YGaN2 (space group P-4m2), +0.5% uniaxial strain along [100]; PET-OMAD-S (machine-learned potential); volume: 14.5 Å³ per atom
infinite-layer CaCuO₂; HSE; volume: 11.7 Å³ per atom